Relaxed structures from a DFT study of interstitial H near the interface of HfO2 on GaAs(110)

They can include metastable forms and reference structures, such as a clean host or a free molecule. Learned potentials proposed many of the starting structures, and made any amorphous part.

A periodic cell (As48Ga48H5Hf39O78, net moment 1 μB), relaxed in r2SCAN:
218
Lattice="11.3358 0 0 0 12.0234 0 -0.0142 0.5917 27.5038" pbc="T T T"
As 7.179 0.233 0.059
As 6.997 4.311 0.248
As 1.235 0.117 0.31
Ga 2.835 2.051 0.438
Ga 8.547 2.285 0.416
As 1.317 4.04 0.443
Ga 8.706 10.403 0.519
Ga 8.503 6.173 0.626
Ga 2.665 10.169 0.58
As 1.304 8.085 0.715
As 7.357 8.341 0.655
Ga 2.638 6.022 0.808
Ga 5.9 0.198 2.205
As 4.326 2.115 2.405
Ga 5.711 4.156 2.375
As 4.332 10.255 2.373
Ga 0.075 0.195 2.467
As 9.919 2.153 2.495
Ga 0.019 4.099 2.514
As 4.36 6.197 2.493
Ga 5.714 8.246 2.5
As 9.965 6.133 2.559
As 9.991 10.236 2.579
Ga 11.276 8.185 2.711
As 7.1 0.167 4.385
Ga 2.958 2.161 4.447
As 7.099 4.14 4.426
As 1.517 4.164 4.444
Ga 2.911 10.225 4.42
As 1.49 0.197 4.469
Ga 8.537 2.148 4.485
Ga 8.491 6.15 4.508
Ga 2.91 6.187 4.498
As 7.123 8.194 4.499
Ga 8.52 10.218 4.522
As 1.502 8.198 4.559
Ga 5.709 0.162 6.395
Ga 0.06 4.179 6.422
Ga 5.706 4.168 6.45
Ga 0.051 0.18 6.479
As 4.302 2.163 6.484
As 9.969 2.18 6.463
As 4.312 6.184 6.507
As 9.957 6.175 6.469
Ga 0.041 8.184 6.53
Ga 5.708 8.199 6.491
As 4.284 10.193 6.451
As 9.973 10.193 6.501
Ga 8.536 2.177 8.437
As 1.485 4.186 8.405
As 7.139 12.178 8.386
Ga 2.866 2.16 8.475
As 7.111 4.173 8.46
Ga 2.891 6.189 8.512
Ga 8.531 6.178 8.466
As 1.465 8.175 8.518
As 7.125 8.196 8.487
Ga 2.857 10.199 8.457
Ga 8.568 10.183 8.511
As 1.438 12.194 8.51
Ga 5.691 12.181 10.349
As 9.997 2.197 10.398
Ga 0.081 4.194 10.381
Ga 5.645 4.172 10.44
As 4.259 2.148 10.487
As 4.281 6.203 10.539
As 9.947 6.164 10.461
Ga 0.066 8.133 10.531
Ga 5.67 8.225 10.464
As 4.222 10.205 10.476
As 10.014 10.153 10.519
Ga 0.04 12.198 10.554
As 7.285 12.178 12.219
Ga 8.499 2.27 12.294
As 1.539 4.162 12.341
As 7.04 4.189 12.437
Ga 8.398 6.206 12.363
As 7.039 8.222 12.468
Ga 8.578 10.116 12.496
Ga 2.75 10.19 12.487
Ga 2.921 2.123 12.579
As 1.465 8.101 12.569
As 1.388 12.216 12.639
Ga 2.983 6.137 12.663
Ga 5.66 12.092 13.922
Ga -0.002 4.485 14.15
As 10.037 2.321 14.23
As 9.679 6.224 14.413
Ga 11.179 8.186 14.403
As 4.152 10.212 14.409
Ga 5.692 4.159 14.506
Ga 5.662 8.246 14.519
As 4.342 2.06 14.565
Ga 11.141 12.2 14.606
As 9.798 10.177 14.671
As 4.313 6.181 14.765
H 9.007 2.353 15.343
O 1.175 5.048 15.42
O 6.479 11.667 15.576
H 6.599 8.487 15.745
O 7.023 4.123 15.929
O 0.401 8.023 16.309
O 0.078 0.695 16.496
Hf 4.35 11.922 16.599
Hf 8.327 5.607 16.729
Hf 1.549 6.263 16.814
O 8.662 7.864 17.201
O 9.048 3.808 17.305
Hf 10.225 9.052 17.314
O 3.064 1.186 17.449
O 5.834 1.182 17.446
O 6.525 6.291 17.413
Hf 7.212 11.598 17.363
O 2.71 10.746 17.468
Hf 10.378 2.315 17.593
Hf 6.9 2.855 17.571
O 3.217 7.497 17.612
O 8.52 1.295 17.658
O 2.867 4.93 17.705
O 5.069 3.777 17.816
O 5.352 10.505 17.76
O 8.958 10.639 17.768
O 0.205 5.551 18.024
Hf 4.622 5.953 17.971
Hf 1.288 12.19 18.044
O 1.07 2.471 18.173
Hf 3.18 3.027 18.348
Hf 3.689 9.294 18.467
O 0.021 10.435 18.682
O 8.697 5.935 18.751
Hf 7.403 7.561 18.917
O 10.804 0.946 19.1
O 10.614 7.947 19.054
O 5.266 7.761 19.21
Hf 9.33 11.677 19.547
O 7.242 11.773 19.465
O 7.118 3.208 19.599
O 10.429 3.487 19.641
Hf 10.54 5.944 19.634
O 4.902 5.239 19.941
O 2.128 9.076 19.854
O 7.697 9.271 19.855
O 1.91 0.668 19.975
O 4.305 2.129 19.998
O 2.236 3.752 20.037
O 4.191 10.35 20.209
Hf 0.706 2.413 20.413
Hf 0.144 9.165 20.373
Hf 6.274 10.463 20.624
Hf 8.764 3.412 20.822
O 7.231 6.838 20.823
O 8.915 1.247 20.875
Hf 5.486 3.457 20.89
O 0.655 6.403 21.036
O 10.11 10.629 21.091
Hf 3.47 0.587 21.227
O 9.399 5.296 21.225
Hf 5.24 6.773 21.266
O 3.269 7.065 21.435
Hf 2.236 5.169 21.549
O 5.404 12.087 21.585
O 10.028 8.049 21.687
Hf 3.117 9.159 21.732
O 5.28 8.807 21.871
O 7.178 4.356 22.02
O 0.149 1.273 22.07
O 0.857 3.7 22.095
O 4.093 4.308 22.212
O 1.127 8.929 22.23
O 7.516 10.844 22.32
O 2.86 1.882 22.55
O 5.866 2.315 22.628
Hf 8.169 6.281 22.564
O 3.037 11.059 22.562
O 9.287 2.958 22.712
Hf 9.181 9.58 22.745
Hf 9.627 0.875 22.756
Hf 0.197 7.266 23.07
O 5.868 6.49 23.18
O 7.732 8.265 23.341
O 1.754 5.881 23.379
Hf 6.219 12.25 23.379
O 9.976 6.085 23.634
Hf 0.912 2.424 23.721
Hf 7.503 3.198 23.795
O 10.009 11.166 23.786
O 7.876 1.149 23.928
Hf 4.189 3.053 23.926
Hf 5.78 8.63 23.917
O 3.521 8.797 23.933
O 10.259 8.626 24.185
O 5.512 10.591 24.291
O 4.553 0.96 24.454
O 7.793 5.282 24.45
O 10.638 1.485 24.603
Hf 3.363 11.401 24.553
O 1.669 12.478 24.634
O 2.389 3.23 24.801
O 3.996 5.034 24.797
O 5.91 3.511 24.945
O 0.138 4.236 24.904
Hf 5.819 5.651 25.222
O 0.885 7.297 25.162
H 9.59 2.498 25.26
Hf 2.019 5.261 25.298
O 0.969 9.912 25.315
O 8.915 3.225 25.38
Hf 9.777 5.106 25.372
Hf 11.268 11.669 25.386
O 5.689 7.597 25.566
Hf 2.553 8.546 25.676
Hf 10.731 8.587 26.096
O 3.417 10.331 26.303
O 3.106 6.77 26.418
O 9.718 6.83 26.547
O 10.016 10.444 26.602
H 3.855 2.627 26.765
H 6.443 8.923 26.961

A periodic cell (As48Ga48H5Hf39O78, net moment 1 μB), relaxed in r2SCAN:
218
Lattice="11.3358 0 0 0 12.0234 0 -0.0142 0.5917 27.5038" pbc="T T T"
Ga 8.221 2.275 0.094
As 1.219 0.072 0.304
As 6.896 4.369 0.275
Ga 2.823 1.952 0.415
As 1.31 4.008 0.478
Ga 8.681 10.369 0.467
Ga 8.492 6.178 0.589
Ga 2.655 10.138 0.564
As 1.249 8.095 0.699
As 7.31 8.324 0.656
Ga 2.588 6.073 0.778
Ga 5.835 0.181 2.186
As 9.805 2.167 2.202
Ga 0 0.219 2.414
As 4.272 2.122 2.407
Ga 5.649 4.172 2.39
As 4.291 10.241 2.37
Ga 11.284 4.076 2.527
As 9.935 6.134 2.537
As 4.291 6.196 2.49
Ga 5.676 8.238 2.497
As 9.943 10.242 2.547
Ga 11.237 8.193 2.7
As 7.059 0.168 4.345
Ga 8.5 2.152 4.304
As 1.42 0.206 4.43
Ga 2.906 2.151 4.448
As 7.06 4.144 4.408
As 1.464 4.15 4.438
Ga 2.856 10.236 4.404
Ga 8.46 6.15 4.486
Ga 2.848 6.187 4.49
As 7.085 8.189 4.49
Ga 8.478 10.216 4.495
As 1.455 8.205 4.551
As 9.912 2.178 6.339
Ga 5.679 0.167 6.373
Ga 0.011 4.172 6.412
Ga 5.674 4.166 6.44
As 4.244 10.203 6.427
Ga 0.005 0.186 6.453
As 4.266 2.162 6.472
As 4.272 6.18 6.484
As 9.92 6.177 6.454
Ga 0.002 8.189 6.525
Ga 5.665 8.201 6.477
As 9.93 10.196 6.479
Ga 8.504 2.179 8.356
As 1.448 4.184 8.389
As 7.081 4.176 8.445
Ga 2.825 10.208 8.444
As 7.107 12.18 8.363
Ga 2.835 2.161 8.47
Ga 2.857 6.188 8.495
Ga 8.5 6.184 8.456
As 1.435 8.18 8.506
As 7.087 8.2 8.471
Ga 8.536 10.185 8.498
As 1.399 12.2 8.486
As 9.967 2.2 10.332
Ga 5.667 12.187 10.34
Ga 0.054 4.196 10.373
Ga 5.622 4.175 10.438
As 9.923 6.17 10.448
As 4.232 2.152 10.479
As 4.254 6.205 10.518
Ga 0.045 8.14 10.529
Ga 5.64 8.232 10.455
As 4.192 10.215 10.464
As 9.988 10.158 10.505
Ga 0.014 12.205 10.541
Ga 8.488 2.275 12.25
As 7.269 12.182 12.204
As 1.514 4.168 12.334
As 7.023 4.191 12.433
Ga 8.379 6.212 12.357
As 7.019 8.228 12.454
Ga 8.563 10.121 12.495
Ga 2.732 10.208 12.492
Ga 2.903 2.13 12.582
Ga 2.964 6.141 12.647
As 1.45 8.113 12.564
As 1.359 12.23 12.636
Ga 5.665 12.104 13.929
As 10.006 2.331 14.2
Ga 11.314 4.49 14.151
As 9.665 6.238 14.404
Ga 11.174 8.191 14.412
As 4.151 10.228 14.407
Ga 5.689 4.163 14.523
Ga 5.642 8.245 14.508
As 4.336 2.067 14.565
Ga 11.118 12.223 14.625
As 4.29 6.184 14.747
As 9.787 10.188 14.675
H 8.952 2.386 15.285
O 1.153 5.043 15.428
O 6.489 11.683 15.584
H 6.593 8.472 15.724
O 7.024 4.133 15.946
O 0.406 8.016 16.306
O 0.084 0.724 16.506
Hf 4.372 11.933 16.612
Hf 8.331 5.624 16.733
Hf 1.568 6.253 16.819
O 8.666 7.894 17.211
O 9.07 3.827 17.298
Hf 10.245 9.068 17.324
O 6.534 6.307 17.429
Hf 7.239 11.62 17.372
O 3.086 1.194 17.464
O 5.86 1.204 17.455
O 2.739 10.756 17.472
Hf 10.396 2.34 17.638
Hf 6.931 2.874 17.609
O 3.243 7.494 17.625
O 8.536 1.317 17.68
O 2.896 4.923 17.701
O 5.099 3.789 17.846
O 5.381 10.519 17.768
O 8.984 10.663 17.804
O 0.239 5.539 18.045
Hf 4.643 5.95 18.01
Hf 1.299 12.194 18.052
O 1.086 2.474 18.195
Hf 3.216 3.026 18.373
Hf 3.712 9.3 18.47
O 8.719 5.952 18.745
O 0.077 10.424 18.661
Hf 7.429 7.577 18.935
O 10.636 7.943 19.044
O 10.815 0.943 19.125
O 5.291 7.773 19.229
O 7.251 11.8 19.478
O 7.165 3.229 19.646
Hf 10.551 5.938 19.64
Hf 9.326 11.704 19.592
O 10.425 3.472 19.668
O 2.159 9.07 19.85
O 7.71 9.287 19.882
O 1.934 0.677 19.979
O 4.348 2.144 20.03
O 2.263 3.755 20.042
O 4.929 5.239 19.974
O 4.205 10.371 20.212
Hf 0.727 2.418 20.431
Hf 0.172 9.157 20.364
Hf 6.28 10.483 20.636
O 7.266 6.83 20.834
Hf 8.783 3.404 20.923
O 8.932 1.259 20.961
Hf 5.537 3.456 20.952
O 0.679 6.391 21.031
O 10.139 10.607 21.071
Hf 3.494 0.589 21.233
O 9.425 5.288 21.238
Hf 5.277 6.799 21.266
O 3.3 7.069 21.435
Hf 2.275 5.172 21.542
O 5.427 12.106 21.604
O 10.045 8.034 21.667
Hf 3.126 9.161 21.732
O 5.299 8.83 21.876
O 0.165 1.291 22.079
O 0.899 3.707 22.105
O 7.222 4.343 22.108
O 4.115 4.286 22.23
O 1.145 8.918 22.219
O 7.533 10.854 22.329
O 2.894 1.872 22.57
Hf 8.202 6.26 22.601
O 3.058 11.06 22.566
O 5.932 2.316 22.693
Hf 9.197 9.578 22.716
O 9.322 2.992 22.845
Hf 9.665 0.902 22.852
Hf 0.19 7.237 23.058
O 5.876 6.509 23.184
O 7.753 8.27 23.345
O 1.796 5.902 23.371
Hf 6.258 12.268 23.398
O 10.002 6.06 23.647
Hf 0.944 2.43 23.743
O 10.03 11.148 23.781
Hf 4.229 3.043 23.941
Hf 5.811 8.647 23.914
O 3.534 8.808 23.931
O 7.909 1.134 24.035
Hf 7.594 3.184 23.996
O 10.28 8.626 24.145
O 5.536 10.6 24.301
O 4.587 0.956 24.478
O 7.804 5.315 24.489
O 10.712 1.452 24.605
Hf 3.405 11.389 24.553
O 1.722 12.461 24.668
O 2.44 3.214 24.832
O 4.013 5.048 24.772
O 0.208 4.216 24.88
O 5.914 3.522 25.011
Hf 5.83 5.68 25.196
O 0.873 7.272 25.172
Hf 2.047 5.255 25.26
O 0.978 9.891 25.303
Hf 11.299 11.67 25.374
Hf 9.828 5.042 25.45
O 5.679 7.618 25.566
Hf 2.545 8.542 25.645
O 8.797 3.329 25.763
Hf 10.708 8.579 26.056
O 3.42 10.307 26.31
O 3.095 6.766 26.423
O 9.628 6.893 26.498
O 9.998 10.44 26.582
H 3.862 2.58 26.77
H 6.395 8.89 26.964
H 10.812 4.735 27.239
As 7.032 0.711 27.495

A periodic cell (As48Ga48H5Hf39O78, charge -1), relaxed in r2SCAN:
218
Lattice="11.3358 0 0 0 12.0234 0 -0.0142 0.5917 27.5038" pbc="T T T"
As 7.398 0.46 0.072
As 1.25 0.142 0.317
Ga 8.976 2.609 0.299
As 6.968 4.361 0.253
Ga 2.856 2.079 0.45
As 1.347 4.071 0.48
Ga 8.728 10.499 0.517
Ga 8.469 6.222 0.616
Ga 2.687 10.198 0.592
As 1.33 8.109 0.728
As 7.38 8.428 0.655
Ga 2.674 6.043 0.835
Ga 6.017 0.292 2.144
As 4.363 2.149 2.409
Ga 5.722 4.204 2.366
As 4.391 10.336 2.357
Ga 0.098 0.235 2.487
As 9.971 6.154 2.547
As 4.394 6.257 2.521
Ga 5.743 8.309 2.498
As 9.958 2.185 2.567
Ga 0.05 4.118 2.557
As 10.021 10.265 2.584
Ga 11.287 8.204 2.717
As 7.13 0.203 4.39
Ga 2.993 2.195 4.448
As 7.123 4.171 4.427
Ga 2.959 10.27 4.406
As 1.527 0.229 4.481
Ga 8.569 2.181 4.52
As 1.568 4.215 4.466
Ga 2.948 6.241 4.517
Ga 8.517 6.181 4.502
As 7.154 8.233 4.503
Ga 8.553 10.257 4.523
As 1.534 8.244 4.56
Ga 5.741 0.189 6.395
Ga 0.095 4.211 6.428
Ga 5.738 4.198 6.449
Ga 0.082 0.212 6.484
As 4.334 2.191 6.492
As 10.001 2.214 6.494
As 4.349 6.219 6.526
As 9.987 6.207 6.469
Ga 0.073 8.22 6.529
Ga 5.746 8.231 6.496
As 4.316 10.219 6.456
As 10.001 10.227 6.51
As 7.166 0.18 8.396
As 1.514 4.212 8.418
As 1.467 0.195 8.52
Ga 2.896 2.185 8.478
Ga 8.567 2.202 8.457
As 7.14 4.199 8.467
Ga 2.921 6.215 8.521
Ga 8.564 6.203 8.467
As 1.491 8.2 8.526
As 7.158 8.222 8.496
Ga 2.886 10.223 8.458
Ga 8.598 10.211 8.517
As 10.023 2.216 10.421
Ga 0.107 4.213 10.39
Ga 5.672 4.193 10.444
Ga 5.717 12.201 10.356
As 4.284 2.168 10.494
As 9.972 6.183 10.469
Ga 0.091 8.152 10.537
Ga 5.698 8.244 10.469
As 4.247 10.223 10.482
As 10.039 10.174 10.529
As 4.306 6.223 10.553
Ga 0.068 12.216 10.562
As 7.304 12.194 12.235
Ga 8.523 2.285 12.312
As 1.563 4.179 12.349
As 7.062 4.204 12.444
Ga 8.423 6.221 12.372
As 7.064 8.238 12.476
Ga 8.602 10.133 12.505
Ga 2.769 10.201 12.489
Ga 2.944 2.137 12.584
As 1.482 8.113 12.581
As 1.41 12.229 12.65
Ga 3.007 6.154 12.676
Ga 5.672 12.105 13.933
As 10.064 2.334 14.245
Ga 0.022 4.502 14.157
As 9.693 6.23 14.428
Ga 11.191 8.194 14.416
As 4.168 10.22 14.411
Ga 5.709 4.17 14.509
Ga 5.685 8.258 14.526
As 4.355 2.073 14.573
Ga 11.157 12.204 14.615
As 9.812 10.184 14.68
As 4.337 6.193 14.774
H 9.042 2.37 15.365
O 1.206 5.08 15.415
O 6.483 11.672 15.584
H 6.621 8.501 15.752
O 7.031 4.125 15.931
O 0.401 8.036 16.325
O 0.078 0.69 16.504
Hf 4.343 11.92 16.611
Hf 8.33 5.611 16.75
Hf 1.54 6.272 16.838
O 8.664 7.845 17.218
O 9.04 3.804 17.319
Hf 10.219 9.044 17.339
O 3.051 1.185 17.449
O 6.524 6.284 17.42
Hf 7.207 11.597 17.376
O 5.82 1.178 17.456
O 2.702 10.742 17.478
O 8.506 1.293 17.649
Hf 10.369 2.31 17.605
Hf 6.887 2.853 17.569
O 3.208 7.496 17.619
O 2.855 4.937 17.723
O 5.054 3.775 17.806
O 5.339 10.504 17.761
O 8.954 10.636 17.762
O 0.174 5.548 18.015
Hf 4.619 5.954 17.979
Hf 1.281 12.184 18.056
O 1.061 2.47 18.18
Hf 3.164 3.028 18.356
Hf 3.682 9.289 18.483
O 0.004 10.425 18.704
O 8.683 5.917 18.777
Hf 7.391 7.548 18.948
O 10.797 0.937 19.101
O 10.602 7.936 19.074
O 5.263 7.76 19.209
O 7.236 11.757 19.469
O 7.099 3.195 19.592
O 10.426 3.486 19.643
Hf 9.329 11.656 19.556
Hf 10.532 5.932 19.65
O 7.704 9.27 19.849
O 4.915 5.242 19.935
O 2.115 9.069 19.863
O 1.902 0.666 19.981
O 4.287 2.128 19.99
O 2.224 3.757 20.048
O 4.187 10.329 20.219
Hf 0.7 2.412 20.43
Hf 0.136 9.145 20.405
Hf 6.268 10.444 20.635
Hf 8.75 3.417 20.81
O 8.908 1.234 20.852
Hf 5.47 3.456 20.884
O 7.227 6.847 20.853
O 0.644 6.407 21.04
O 10.102 10.62 21.11
Hf 3.458 0.592 21.239
O 9.397 5.292 21.243
Hf 5.239 6.748 21.304
O 3.264 7.056 21.437
Hf 2.215 5.175 21.568
O 5.392 12.077 21.574
O 10.011 8.041 21.715
Hf 3.106 9.145 21.748
O 5.275 8.791 21.879
O 7.157 4.362 22
O 0.136 1.272 22.073
O 0.831 3.704 22.102
O 4.088 4.334 22.207
O 1.12 8.909 22.243
O 7.497 10.822 22.323
O 2.837 1.901 22.536
O 5.821 2.312 22.61
Hf 8.182 6.279 22.614
O 3.02 11.059 22.562
Hf 9.607 0.865 22.741
O 9.261 2.94 22.675
Hf 9.17 9.574 22.77
Hf 0.16 7.241 23.115
O 5.858 6.49 23.206
O 1.73 5.87 23.399
O 7.73 8.26 23.374
Hf 6.187 12.242 23.378
Hf 0.881 2.434 23.739
O 9.96 6.077 23.691
Hf 7.462 3.201 23.762
O 9.99 11.165 23.793
O 7.847 1.14 23.88
Hf 4.166 3.065 23.926
Hf 5.771 8.623 23.934
O 3.512 8.793 23.937
O 10.262 8.638 24.209
O 5.491 10.588 24.294
O 4.521 0.958 24.442
O 7.764 5.269 24.471
O 10.613 1.473 24.594
Hf 3.328 11.4 24.56
O 1.653 12.501 24.63
O 2.37 3.231 24.806
O 3.978 5.033 24.816
O 5.883 3.502 24.935
O 0.117 4.219 24.939
H 9.542 2.428 25.182
O 0.889 7.307 25.186
O 8.867 3.164 25.26
Hf 2.001 5.258 25.328
Hf 5.807 5.644 25.274
O 0.993 9.932 25.305
Hf 11.26 11.659 25.388
Hf 9.734 5.004 25.497
O 5.671 7.602 25.581
Hf 2.56 8.55 25.693
Hf 10.731 8.572 26.122
O 3.428 10.34 26.311
O 3.108 6.773 26.431
O 9.696 6.852 26.56
O 10.041 10.446 26.615
H 3.865 2.652 26.768
H 6.446 9.01 26.975

A periodic cell (As48Ga48H5Hf39O78, charge +1), relaxed in HSE06:
218
Lattice="11.3358 0 0 0 12.0234 0 -0.0142 0.5917 27.5038" pbc="T T T"
As 7.053 0.097 0.04
As 1.242 0.11 0.304
As 6.969 4.339 0.266
Ga 2.836 2.045 0.434
As 1.327 4.035 0.432
Ga 8.171 2.194 0.495
Ga 8.705 10.353 0.507
Ga 8.538 6.162 0.646
Ga 2.66 10.16 0.571
As 1.296 8.081 0.717
As 7.342 8.298 0.655
Ga 2.632 6.025 0.794
Ga 5.829 0.158 2.245
As 9.873 2.16 2.328
Ga 0.051 0.184 2.429
As 4.304 2.107 2.414
Ga 5.677 4.157 2.414
As 4.303 10.221 2.381
Ga 0.006 4.109 2.475
As 4.334 6.191 2.491
Ga 5.707 8.227 2.511
As 9.968 6.137 2.58
As 9.967 10.232 2.574
Ga 11.274 8.193 2.715
As 1.451 0.199 4.448
As 7.082 0.156 4.376
Ga 8.51 2.145 4.395
As 1.481 4.144 4.426
As 7.085 4.141 4.43
Ga 2.88 10.224 4.426
Ga 2.932 2.152 4.454
Ga 8.479 6.148 4.522
Ga 2.879 6.171 4.495
As 7.108 8.187 4.505
Ga 8.503 10.208 4.529
As 1.487 8.192 4.564
Ga 5.691 0.163 6.398
As 9.944 2.174 6.387
Ga 0.037 4.172 6.415
As 4.263 10.197 6.447
Ga 0.029 0.176 6.472
As 4.281 2.159 6.485
Ga 5.686 4.163 6.46
As 4.288 6.176 6.497
As 9.943 6.172 6.476
Ga 0.026 8.181 6.539
Ga 5.681 8.196 6.493
As 9.956 10.188 6.5
Ga 8.517 2.177 8.39
As 1.466 4.183 8.396
As 7.124 12.177 8.38
Ga 2.848 2.159 8.483
As 7.096 4.174 8.46
Ga 2.872 6.186 8.511
Ga 8.514 6.181 8.473
As 1.453 8.177 8.519
As 7.103 8.197 8.484
Ga 2.839 10.205 8.46
Ga 8.551 10.181 8.515
As 1.415 12.197 8.503
As 9.982 2.202 10.358
Ga 0.067 4.198 10.379
Ga 5.63 4.174 10.448
Ga 5.678 12.186 10.35
As 4.244 2.15 10.491
As 4.267 6.206 10.534
As 9.935 6.169 10.462
Ga 0.056 8.137 10.536
Ga 5.651 8.232 10.465
As 4.205 10.214 10.478
As 10.002 10.155 10.518
Ga 0.023 12.204 10.553
As 7.286 12.182 12.208
Ga 8.491 2.28 12.266
As 1.528 4.169 12.339
As 7.027 4.196 12.444
Ga 8.385 6.214 12.363
As 7.025 8.229 12.467
Ga 8.57 10.117 12.501
Ga 2.739 10.206 12.497
Ga 2.909 2.129 12.586
As 1.46 8.112 12.57
As 1.37 12.229 12.643
Ga 2.972 6.143 12.659
Ga 5.674 12.099 13.923
As 10.019 2.34 14.21
Ga -0.007 4.499 14.155
As 9.676 6.244 14.407
Ga 11.182 8.201 14.411
As 4.154 10.233 14.413
Ga 5.689 4.165 14.524
Ga 5.648 8.255 14.52
As 4.348 2.061 14.561
Ga 11.13 12.23 14.617
As 9.798 10.196 14.675
As 4.298 6.189 14.763
H 8.98 2.386 15.312
O 1.147 5.049 15.446
O 6.468 11.688 15.596
H 6.599 8.48 15.744
O 7.015 4.138 15.957
O 0.405 8.034 16.311
O 0.081 0.741 16.507
Hf 4.363 11.954 16.603
Hf 8.327 5.62 16.727
Hf 1.569 6.278 16.812
O 8.664 7.895 17.205
O 9.052 3.824 17.309
Hf 10.231 9.075 17.313
O 6.535 6.312 17.435
Hf 7.217 11.615 17.376
O 3.077 1.218 17.46
O 5.856 1.204 17.462
O 2.727 10.782 17.479
Hf 10.388 2.339 17.614
Hf 6.919 2.875 17.605
O 3.24 7.515 17.627
O 8.538 1.313 17.695
O 2.893 4.942 17.699
O 5.362 10.531 17.772
O 8.962 10.656 17.796
O 5.092 3.797 17.866
Hf 4.634 5.967 17.989
O 0.254 5.586 18.062
Hf 1.3 12.228 18.05
O 1.081 2.488 18.197
Hf 3.196 3.05 18.366
Hf 3.697 9.324 18.467
O 8.723 5.964 18.738
O 0.033 10.465 18.678
Hf 7.426 7.58 18.912
O 10.821 0.976 19.121
O 10.628 7.977 19.058
O 5.277 7.766 19.231
O 7.26 11.797 19.483
O 7.146 3.235 19.641
Hf 10.553 5.971 19.639
Hf 9.339 11.718 19.554
O 10.431 3.5 19.664
O 2.145 9.107 19.862
O 7.674 9.28 19.877
O 1.926 0.697 19.987
O 4.323 2.153 20.034
O 2.247 3.772 20.045
O 4.892 5.253 19.978
O 4.208 10.373 20.217
Hf 0.719 2.434 20.42
Hf 0.155 9.205 20.365
Hf 6.282 10.495 20.636
O 7.245 6.834 20.819
O 8.935 1.277 20.933
Hf 8.781 3.422 20.873
Hf 5.504 3.478 20.922
O 0.668 6.399 21.056
O 10.11 10.648 21.085
Hf 3.486 0.604 21.237
O 9.399 5.312 21.227
Hf 5.255 6.824 21.241
O 3.287 7.085 21.457
Hf 2.265 5.177 21.559
O 5.417 12.115 21.61
O 10.059 8.083 21.677
Hf 3.123 9.181 21.734
O 5.286 8.837 21.885
O 0.157 1.3 22.091
O 0.9 3.704 22.113
O 7.201 4.349 22.073
O 4.101 4.284 22.242
O 1.14 8.952 22.226
O 7.524 10.863 22.343
O 2.884 1.876 22.59
Hf 8.163 6.282 22.56
O 3.055 11.075 22.566
O 5.914 2.33 22.683
Hf 9.195 9.598 22.737
Hf 9.65 0.91 22.807
O 9.303 2.995 22.8
Hf 0.216 7.287 23.045
O 5.895 6.503 23.173
O 7.745 8.279 23.33
O 1.772 5.908 23.381
Hf 6.248 12.266 23.397
O 9.979 6.115 23.61
Hf 0.947 2.423 23.729
O 10.028 11.183 23.79
Hf 7.526 3.193 23.867
Hf 5.801 8.658 23.913
O 7.899 1.163 23.997
Hf 4.206 3.046 23.954
O 3.531 8.845 23.95
O 10.262 8.637 24.178
O 5.533 10.609 24.311
O 4.582 0.962 24.476
O 7.829 5.27 24.473
O 10.668 1.503 24.64
Hf 3.396 11.398 24.553
O 1.687 12.461 24.648
O 2.405 3.243 24.822
O 4.005 5.046 24.793
O 0.154 4.262 24.899
O 5.923 3.538 24.986
Hf 5.818 5.677 25.175
O 0.883 7.304 25.159
Hf 9.81 5.163 25.332
Hf 2.028 5.275 25.285
O 0.959 9.902 25.338
H 9.626 2.552 25.428
Hf 11.287 11.677 25.39
O 8.955 3.253 25.639
O 5.705 7.61 25.554
Hf 2.55 8.555 25.676
Hf 10.738 8.599 26.081
O 3.413 10.334 26.308
O 3.106 6.78 26.414
O 9.742 6.813 26.557
O 10.007 10.449 26.598
H 3.873 2.614 26.773
H 6.442 8.838 26.954
